First-principles data

| Crystal | Space group | Case | Theory | Remark | Germanium-73 hyperfine tensor eigenvalue closest to zero [MHz] | ⁷³Ge A-tensor principal component (second largest in magnitude) [MHz] | Principal component of A(⁷³Ge) with the largest absolute value [MHz] |
|---|---|---|---|---|---|---|---|
| Ge | - | defect pair of sulfur on a lattice site and a lattice vacancy, at the measured lattice, charge +1, spin 1/2, about Cs symmetry, nucleus: Ge with 3 Ge at 2.46 to 2.48 Å, with the most spin | HSE | probably depends on the cell's size; sensitive to the k-mesh; rough, as it's sensitive to the k-mesh; the isotropic part lacks core polarization | -162 | -162 | -208 |
| α-quartz GeO2 | P3121 | vacancy of Ge next to a vacancy of O, charge +1, spin 1/2, about C1 symmetry, nucleus: Ge with 4 O at 1.74 to 1.75 Å, 4.42 Å from the atom with the most spin | HSE | the isotropic part lacks core polarization | 0.85 | 0.88 | 0.92 |